Simulation summary

rev-vdW-DF2 predicts that the band of the S-H stretch of SH2 bonded to Zn (the 2nd highest in wavenumber of 6 such; 3 modes per cell) on cubic (zinc-blende) ZnS(110) with H$_2$S adsorbed two-thirds molecularly and one-third dissociatively as SH and H, at one molecule per surface Zn site (1.2 nm² supercell) (remark: not checked against measurements) has an infrared intensity (per cell, field normal to the surface) of 18 km/mol. RPBE//rev-vdW-DF2 gives the SiF(ads) layer on TiSi$_2$(131) (C54 phase, Si/Ti-term., a < b < c) (1.11 nm² surface supercell) (remark: not checked against measurements; at best metastable in rev-vdW-DF2) a mean formation energy per adsorbate (0.9 per nm², against HF(g), SiH4(g) and H2(g)) of -1.52 eV. r2SCAN predicts that a Ga atom (bonded to 4 O; to 5 O without the defect; 2.97 Å from the defect) at an O vacancy (charge +2; the missing O was bonded to 3 Ga; nearest metals Ga at 2.0 Å, Ga at 2.1 Å, Ga at 2.7 Å, Ga at 3.0 Å and Ga at 3.0 Å) in a-Ga$_2$O$_3$ (remark: such values missed their lab check; a learned potential made the glass) has a quadrupole coupling C_Q of ⁷¹Ga of 18.5 MHz and a field-gradient asymmetry η of 0.68. LAK ΔSCF on r2SCAN geometries gives the O atom (of those within 4 Å) whose 1s level changes most at an O vacancy holding one H (charge -1; with two electrons trapped on metals) in In-Zn-O in the amorphous phase (In:Zn at. ratio 1:1) (remark: not checked against measurements; a learned potential made the glass; without the cell's charged background, about 0.2 eV higher per unit of positive charge; most sites may ionize in a larger cell; some sites aren't minima in HSE06; most sites are probably less stable than at charge +1) a core-level O 1s binding-energy shift (relative to its element's mean in the defect-free film, mean over 5 sites) of -0.43 eV, a core-level O 1s binding-energy shift (relative to its element's mean in the defect-free film, lowest of 5 sites) of -1.50 eV and a core-level O 1s binding-energy shift (relative to its element's mean in the defect-free film, highest of 5 sites) of 0.13 eV. r2SCAN predicts that AlN (wurtzite), Ca content 16.7% and Zr content 16.7% of cation sites ((0001) film, +2% biaxial strain, one Al$_{32}$Ca$_8$Zr$_8$N$_{48}$ SQS, single-domain) (remark: the same calculation in r2SCAN+rVV10 missed its lab check) has a piezoelectric constant d33,f of a clamped film (along its normal) of 11.38 pm/V. r2SCAN gives an O atom (bonded to 2 In and 1 Ga; 3.83 Å from the defect) at an O vacancy holding one H (charge +1; as H on metal; the missing O was bonded to 4 In; nearest metals In at 2.2 Å, In at 2.3 Å, In at 2.5 Å, In at 2.5 Å and Ga at 3.5 Å) in low-density amorphous structure of InGaZnO$_4$ at 5.53 grams per cubic centimetre (remark: such values missed their lab check; a learned potential made the glass) a quadrupole coupling C_Q of ¹⁷O of 6.90 MHz and a field-gradient asymmetry η of 0.16. harmonic transition-state theory on r2SCAN+rVV10//rev-vdW-DF2 gives the fragmentation of adsorbed Al(C$_2$H$_5$)(CH$_3$O) into Al(CH$_3$O) and C$_2$H$_5$ adspecies on Al-terminated Al$_3$Ta(110) (remark: the same calculation in rev-vdW-DF2 missed its lab check on barriers) a log10 of the forward rate constant in s⁻¹ (200 °C) of 1.4, a log10 of the forward rate constant in s⁻¹ (300 °C) of 3.3, a log10 of the forward rate constant in s⁻¹ (400 °C) of 4.6 and a log10 of the backward rate constant in s⁻¹ (300 °C, per site at unit coverages) of 12.3. rev-vdW-DF2 predicts that the reaction CCOH* → CCO* + H* on Ir(211) (remark: this method missed its lab check) has an activation barrier from the adsorbed reactant of 1.16 eV. scalar-relativistic Hartree-Fock predicts that the F + Tl system (two neutral atoms in free space) (lowest state found, referenced to the free atoms) (remark: not checked against measurements; lacks spin-orbit coupling, which matters here) has an interaction energy (1.5 Å apart) of 4.691 eV, an interaction energy (1.6 Å apart) of 1.136 eV and an interaction energy (1.8 Å apart) of -2.215 eV. binary-encounter-Bethe (BEB) theory on Hartree-Fock orbitals with an ωB97M-V threshold predicts that gaseous AsH2 (name: arsenic dihydride) (remark: not checked against measurements) has a total electron-impact ionization cross section at 10 eV of 0.0869 Å², a total electron-impact ionization cross section at 12 eV of 0.490 Å², a total electron-impact ionization cross section at 15 eV of 1.41 Å², a total electron-impact ionization cross section at 20 eV of 2.73 Å², a total electron-impact ionization cross section at 30 eV of 4.24 Å² and a total electron-impact ionization cross section at 50 eV of 5.05 Å². ωB97M-V/SMD//B3LYP-D4 predicts that the aqueous cleavage of the Si-N bond of Si(NH2)3-NHSiF3 (a cluster model of silicon nitride) by water (3 further explicit waters, in pure water, associative path) (remark: this method missed its lab check; probably overstates the barrier, as another protonated group would leave first; ωB97M-V's Si-N barriers are far below those from measured etch rates) has a gas-phase electronic part of the Gibbs energy barrier at 25 °C of 25.5 kJ/mol, a continuum solvation part of the Gibbs energy barrier at 25 °C of 60.8 kJ/mol, a zero-point part of the Gibbs energy barrier at 25 °C of -3.5 kJ/mol, a thermal enthalpy part of the Gibbs energy barrier at 25 °C of -5.6 kJ/mol and an entropic (-TΔS) part of the Gibbs energy barrier at 25 °C of 13.6 kJ/mol. r2SCAN+rVV10//rev-vdW-DF2 predicts that CH$_3$C* + O* → CH$_2$C* + OH* on Mo(111) (remark: the same calculation in rev-vdW-DF2 missed its lab check) has an activation barrier from the separately adsorbed reactants of 0.97 eV. optB88-vdW//rev-vdW-DF2 gives amidinate ligand loss from Al(N(CH$_3$)$_2$)(Me-amd)* to give Al(N(CH$_3$)$_2$)* and Me-amd* on Al/Ir-terminated IrAl(110) (Me-amd: N,N'-dimethylacetamidinate) (remark: this method puts whole depositions too far uphill) a reaction energy (each species adsorbed separately) of 0.66 eV. scalar-relativistic ωB97M-V gives the Se + Sr system (two neutral atoms in free space) (lowest state found, referenced to the free atoms) (remark: not checked against measurements) an interaction energy (1.3 Å apart) of 52.44 eV, an interaction energy (1.4 Å apart) of 35.74 eV, an interaction energy (1.5 Å apart) of 24.75 eV, an interaction energy (1.6 Å apart) of 16.78 eV, an interaction energy (1.8 Å apart) of 6.483 eV and an interaction energy (2 Å apart) of 0.994 eV. PBEsol (partly with r2SCAN force constants) + T-matrix and Boltzmann transport gives As on N's site in wurtzite AlN in P63mc (charge +1, 1 unpaired electron, no free-carrier scattering, 1e20 defects/cm³) (remark: the same calculation in r2SCAN missed its lab check on dopants that give free carriers; the defect's scattering is probably a little low; leaves out scattering by the defect's spin or reorientation; from a small supercell, whose images affect the defect strongly; sensitive to a small gap between the defect's levels) a mean phonon-defect scattering rate from the force-constant change alone (2 THz) of 16 ns⁻¹, a mean phonon-defect scattering rate from the force-constant change alone (3 THz) of 160 ns⁻¹, a mean phonon-defect scattering rate from the force-constant change alone (4 THz) of 360 ns⁻¹, a mean phonon-defect scattering rate from the force-constant change alone (6 THz) of 220 ns⁻¹, a mean phonon-defect scattering rate from the force-constant change alone (8 THz) of 170 ns⁻¹ and a mean phonon-defect scattering rate from the force-constant change alone (12 THz) of 150 ns⁻¹. RPBE//rev-vdW-DF2 gives CH$_3$NCO adsorbed on the Ru(10$\bar{1}$1) surface (remark: the same calculation in rev-vdW-DF2 missed its lab check) an adsorption energy (negative if bound) of -1.04 eV and a formation energy (against CH4(g), NH3(g), H2O(g) and H2(g)) of 2.86 eV. LAK on r2SCAN geometries gives an O atom (bonded to 3 In and 1 Zn; 2.61 Å from the defect) at an O vacancy holding one H (charge -1; as H on metal; the missing O was bonded to 3 In and 1 Ga; nearest metals Ga at 1.6 Å, In at 2.2 Å, In at 2.4 Å, In at 2.5 Å and Ga at 3.4 Å) in amorphous In-Ga-Zn oxide (In:Ga:Zn = 2:1:2) (remark: such values missed their lab check; a learned potential made the glass; the structure isn't a minimum in HSE06; it may ionize in a larger cell; metals trap two of the electrons, and in HSE06 such forms are almost never as stable as charge +1) a quadrupole coupling C_Q of ¹⁷O of -1.37 MHz. r2SCAN ΔSCF predicts that an In atom (with a share of the trapped electrons; neighbours O at 2.16, 2.16, 2.24 and 2.48 Å; nearest metal In at 2.73 Å; 2.77 Å from the defect) at interstitial H (charge -1; as a hydroxyl; nearest metals In at 2.7 Å, In at 2.8 Å, In at 2.9 Å, Ga at 2.9 Å and Ga at 2.9 Å) in non-crystalline In–Ga–Zn oxide with [In]:[Ga]:[Zn] = 2:1:1 (remark: not checked against measurements; a learned potential made the glass; metals trap two of the electrons, and in HSE06 such forms are almost never as stable as charge +1; includes a lasting rearrangement of the glass; without the cell's charged background, about 0.2 eV higher per unit of positive charge) has a core-level In 3d binding-energy shift (relative to its element's mean in the defect-free film) of -0.03 eV. LAK on r2SCAN geometries gives a Ga atom (bonded to 4 O; 3.80 Å from the defect) at an O vacancy holding two H (charge +2; as one H on metal and a hydroxyl; the missing O was bonded to 1 In and 3 Zn; nearest metals Zn at 2.0 Å, Zn at 2.0 Å, In at 2.1 Å, Zn at 2.4 Å and Zn at 3.6 Å) in non-crystalline In–Ga–Zn oxide with [In]:[Ga]:[Zn] = 1:1:2 (remark: such values missed their lab check; a learned potential made the glass) a quadrupole coupling C_Q of ⁷¹Ga of -14.5 MHz. DD-PBE0 on HSE06 geometries predicts that a P–Ge defect pair (P$_{\mathrm{Si}}$–Ge$_{\mathrm{Si}}$) in quartz (SiO$_2$) in P3$_2$21, No. 154 (charge 0, spin 1/2, about C1 symmetry, nucleus: Si with 4 O at 1.60 to 1.62 Å, 3.15 Å from the atom with the most spin) (remark: this charge is never the stable one; the isotropic part lacks core polarization) has an isotropic ²⁹Si hyperfine coupling a of -13.6 MHz and an axial ²⁹Si hyperfine coupling b (A∥ = a + 2b) of -1.15 MHz. PBEsol gives the Σ3 [1$\bar{1}$0] (110)/(114) asymmetrical tilt grain boundary in bcc tantalum (remark: the same calculation in r2SCAN missed its lab check; may depend on the cell's size) a grain boundary energy of 1.152 J/m². r2SCAN gives a Zn atom (bonded to 5 O; 3.12 Å from the defect) at an O vacancy holding two H (charge 0; as two H on metals; the missing O was bonded to 1 In and 3 Zn; nearest metals Zn at 1.9 Å, Zn at 2.1 Å, Zn at 2.2 Å, In at 2.3 Å and Zn at 3.0 Å) in In-Zn-O in the amorphous phase (In:Zn at. ratio 1:3) (remark: such values missed their lab check; a learned potential made the glass) a quadrupole coupling C_Q of ⁶⁷Zn of 35.4 MHz and a field-gradient asymmetry η of 0.72. r2SCAN+rVV10 predicts that monoclinic (P21/c) ZrO2 with Ga on 3.12% of the cation sites and F on 1.56% of the anion sites (stress-free, one quasi-random Zr31GaO63F cell) (remark: not checked against measurements) has a shortest edge of the pseudocubic cell of 5.130 Å, a middle edge of the pseudocubic cell of 5.213 Å and a longest edge of the pseudocubic cell of 5.308 Å. r2SCAN on HSE06 geometries gives a N–N defect pair (N$_{\mathrm{O}}$–N$_{\mathrm{O}}$) in zincite (ZnO) (charge -1, spin 1/2, about Cs symmetry, nucleus: Zn with 1 N at 1.96 Å and 3 O at 1.98 to 2.00 Å, 1.96 Å from the atom with the most spin) (remark: the isotropic part lacks core polarization) an isotropic ⁶⁷Zn hyperfine coupling a of 13.1 MHz and an axial ⁶⁷Zn hyperfine coupling b (A∥ = a + 2b) of 5.08 MHz.